{"formula": "Cd5TeS4", "sg": "I-4m2", "case": "interstitial S", "xc": "r2SCAN+rVV10 with HSE06 band edges", "zero-phonon line (ZPL) for electron capture at q = +1 [eV]": 1.15, "relaxation energy for electron capture in charge state +1 [eV]": 0.43, "mean phonon energy ħω for electron capture at q = +1 [meV]": 20, "lower limit of the Huang-Rhys parameter for electron capture at q = +1": 21.8, "classical electron capture barrier for charge state +1 [eV]": 0.30, "photoluminescence peak energy for radiative recombination of a conduction-band electron with the defect in charge state +1 [eV]": 0.72}
{"formula": "PtTeSe₄", "sg": "C2/m", "xc": "r2SCAN+rVV10", "E_exfol [meV Å⁻²]": 19.9, "E_exf [meV per atom]": 83, "E_exf (lower-energy stacking) [meV Å⁻²]": 21.4}
{"formula": "BaSr₂MgSi₂O₈", "sg": "P-3m1", "case": "Hᵢ defect", "xc": "r2SCAN with HSE06 band edges", "transition level ε(1+/1-) measured from the VBM [eV]": 4.44, "transition level ε(1+/1-) measured down from the CBM [eV]": 2.22}
{"formula": "ZrAuIn", "sg": "F-43m", "case": "C_In defect", "xc": "HSE06 hybrid DFT", "transition level ε(1+/0) measured from the VBM [eV]": 0.25, "transition level ε(1+/0) measured down from the CBM [eV]": 0.43, "transition level ε(0/1-) measured from the VBM [eV]": 0.34, "transition level ε(0/1-) measured down from the CBM [eV]": 0.34, "transition level ε(1-/2-) measured from the VBM [eV]": 0.57, "transition level ε(1-/2-) measured down from the CBM [eV]": 0.11}